First-principles data

CdZn3Te4 (11-20) (space group R3m), 6.5 Å thick
functional: HSE06
electron affinity: 3.3 eV

arsenopyrite-type rhodium diphosphide (100), 15.8 Å thick
functional: r2SCAN
electron affinity: 5.2 eV

Te2As2S (space group P-1), 2D slab, 1 ML
functional: r²SCAN+D3(BJ)
electron affinity: 4.8 eV

ZnAlPS (11-20) (space group R3m), 13.4 Å thick
functional: LDA
electron affinity: 4.2 eV

Mo2S3Se (space group Pmc21), sheet, 4 layers
functional: HSE06+D3
remark: doubtful
electron affinity: 5.3 eV

γ′-GaSe (space group R-3m), sheet, 3 layers
functional: PBEsol+D3(BJ)
electron affinity: 4.1 eV
measured: GaSe (phase not stated): electron affinity 3.35 eV

CuAlSTe (010) (space group Cc), 4.0 Å thick
functional: PBEsol
electron affinity: 3.4 eV

NiSiSe, (100) film, about 8 Å thick, with S for the outermost Se
functional: MGGAC
electron affinity: 4.8 eV

KTlSe3 (110) (space group Cmc21), 6.0 Å thick
functional: HSE06
electron affinity: 2.3 eV

In2Al2NP3 (11-20) (space group P3m1), 3.8 Å thick
functional: PBEsol
electron affinity: 3.6 eV

perovskite zinc metagermanate (100) (space group Pnma), 10.1 Å thick
functional: PBEsol
electron affinity: 5.2 eV

Cs2CaCdI6 (10-10) (space group P-3m1), 7.1 Å thick
functional: PBEsol+D3(BJ)
electron affinity: 2.8 eV

perovskite cadmium metastannate (100), 11.2 Å thick
functional: HSEsol
electron affinity: 4.9 eV

Cd2HgSSe2 (11-20) (space group P3m1), 4.3 Å thick
functional: PBEsol
electron affinity: 4.0 eV

Al5As2Sb3 (space group R3m), (11-20) surface, 6.3 Å film
functional: HSE06
electron affinity: 4.8 eV

In2PSb (010) (space group Cm), 4.4 Å thick
functional: HISS+SOC
electron affinity: 3.4 eV

WO2Cl2, sheet
functional: TASK
electron affinity: 5.8 eV

ZrTeS4, 2D slab
functional: r²SCAN+D3(BJ)-ATM
electron affinity: 4.8 eV

CuPt-ordered Ga2PAs (space group R3m), (11-20) surface, 5.9 Å film
functional: HSEsol
electron affinity: 4.8 eV

SrScAgTe3 (100) (space group P21/m), 16.2 Å thick
functional: AM05
electron affinity: 4.5 eV

Hf3Ti2S10, 2D slab
functional: N12
electron affinity: 5.5 eV

Rb2NaRhF6 (110) (space group Fm-3m), 6.0 Å thick
functional: N12
electron affinity: 3.0 eV

Pb4Cd2Se5Te (10-10) (space group P-3m1), 11.0 Å thick
functional: TASK
electron affinity: 3.8 eV

Sn5S6Se4 (space group C2/m), 2D slab, 1 ML
functional: rVV10
electron affinity: 5.5 eV